Simulation summary

crystal & symmetry & system & functional & remark & result \\
\hline
gaseous ScH(OiPr)2 & - & name: hydridodiisopropoxoscandium & r2SCAN-D4//ωB97X-D3(BJ) & not checked against measurements & vertical ionization energy 8.47 eV; adiabatic ionization energy (the cation is rearranged) 7.23 eV; vertical electron affinity 0.37 eV; adiabatic electron affinity 0.59 eV; anion vertical detachment energy 0.72 eV \\
alpha-Al$_{2}$O$_{3}$ & - & Cd at the Al position ($\mathrm{Cd_{Al}}$), charge +1, spin 1, about C3 symmetry, nucleus: O with 4 Al at 1.85 to 2.00 Å, 3.81 Å from the atom with the most spin, mean of 3 alike & HSE & - & net p spin on the atom (in its PAW sphere) 0.028 electrons \\
bare 4H-SiC(11-20) & - & C atom (bonded to H, N and C, and to C of the surface; one of 2 alike) of intact adsorbed pyridine, coverage 0.93 per nm² & r2SCAN on r2SCAN+rVV10 geometries & - & Bader charge of C (ground state) 0.36 e; Bader charge of C (with the core hole, counting its charge) -0.69 e; adsorbate's gain of Bader electrons with the core hole (which overstates the charge transfer) 0.68; range of the initial-state C 1s shifts over the like atoms (highest less lowest) 0.22 eV \\
wurtzite AlN & P6$_{3}$mc & Cr at the Al position ($\mathrm{Cr_{Al}}$), charge +2, spin 1/2, about Cs symmetry, nucleus: Cr with 4 N at 1.79 to 1.81 Å, part of the defect and with the most spin & r2SCAN on HSE06 geometries & - & net spin on the atom (in its Voronoi cell) 1.045 electrons \\
alpha-quartz GeO$_{2}$ & - & Hf-vacancy pair ($\mathrm{Hf_{Ge}}$–$\mathrm{V_{O}}$), charge +1, spin 1/2, about C1 symmetry, nucleus: O with 2 Ge at 1.74 to 1.78 Å, 1.78 Å from the atom with the most spin & HSE & this charge is never the stable one & isotropic ¹⁷O hyperfine coupling a -29.0 MHz; axial ¹⁷O hyperfine coupling b (A∥ = a + 2b) -21.9 MHz; quadrupole coupling eQVzz/h of ¹⁷O -6.83 MHz; field-gradient asymmetry η 0.88; net spin on the atom (in its Voronoi cell) 0.122 electrons; net s spin on the atom (in its PAW sphere) 0.004 electrons \\
H-covered Si(001)-2×1 with unrebonded SB steps & - & reaction Ge2H6(g) + H* → GeH3* + GeH4(g) (exchange with a surface group; the molecule's Ge atom gives one of its own H atoms to the leaving group, and takes the surface's) at a surface Si atom at a step's edge, 4.73 nm² cell & RPBE//r2SCAN+rVV10 & not checked against measurements & activation barrier (largest rise from a minimum to a saddle) 1.63 eV; transition-state energy (relative to the separated reactants) 1.86 eV; reverse barrier (largest rise from a minimum to a saddle) 1.37 eV \\
gaseous AlCl2(dmp) & - & name: dichloro(3-dimethylaminopropyl)aluminium & G0W0@ωB97X-D3(BJ)//ωB97X-D3(BJ) & not checked against measurements & binding energy of occupied level 8 (counted from the highest, with levels of like energy grouped) 12.6 eV; binding energy of occupied level 9 (counted from the highest, with levels of like energy grouped) 13.5 eV; binding energy of occupied level 10 (counted from the highest, with levels of like energy grouped) 13.8 eV; binding energy of occupied level 11 (counted from the highest, with levels of like energy grouped) 14.1 eV; binding energy of occupied level 12 (counted from the highest, with levels of like energy grouped) 14.3 eV; binding energy of occupied level 13 (counted from the highest, with levels of like energy grouped) 15.1 eV \\
gas-phase ligand-exchange reaction IrCl(CO)$_{3}$ + SiH(CH$_{3}$)$_{3}$ → IrH(CO)$_{3}$ + SiCl(CH$_{3}$)$_{3}$ & - & - & PW6B95-D3(BJ)//ωB97X-D3(BJ) & not checked against measurements & reaction enthalpy at 298 K -43.6 kJ/mol \\
the gas-phase dissociative ionization e⁻ + MoCl3(NMe2) → MoCl2(NMe2)⁺ + Cl + 2 e⁻ & - & - & CCSD(T)//ωB97X-D3(BJ) & not checked against measurements & thermochemical threshold energy at 0 K 11.04 eV \\
Ge(100)-(2×1) with each dimer carrying OH on one atom and H on the other, OH always on the same side of the row & - & reaction O-H* + Ti(NMe2)4 → O-Ti(NMe2)3* + HNMe2 (first ligand exchange), lateral cell area of 1.28 nm² & transition-state theory on HSE06-D3(BJ)//r2SCAN+rVV10 & r2SCAN+rVV10 missed its lab check on barriers; a lower path may exist & log10 of the rate constant of crossing the barrier in s⁻¹ (from the adsorbed state, 100 °C) 11.7; log10 of the rate constant of crossing the barrier in s⁻¹ (from the adsorbed state, 200 °C) 11.9; log10 of the rate constant of crossing the barrier in s⁻¹ (from the adsorbed state, 300 °C) 12.0; log10 of the rate constant of crossing the barrier in s⁻¹ (from the adsorbed state, 400 °C) 12.1 \\
bare (110) face of InP & - & adsorbed product of the step NH3 → NH2* + H* (NH3 dissociates at a bond to H), θ = 0.68 nm⁻² & r2SCAN on r2SCAN+rVV10 geometries & the product may have lower forms & shift of the vacuum level by the adsorbate (relative to the adsorbate-free surface) 0.09 eV \\
hexagonal TaSi$_{2}$ & P6$_{2}$22 & Sc diffusion by exchange with a vacancy, Ta-site substitutional–vacancy pair, vacancy also on the Ta site & optB86b-vdW on r2SCAN geometries & not checked against measurements; an upper bound; activation energies built on it missed their lab check & migration barrier (along [001]) 5.55 eV; upper bound on the migration barrier (in all three dimensions) 5.57 eV; top of the highest hop in which the guest moves (above the lowest guest-vacancy pair) 5.55 eV \\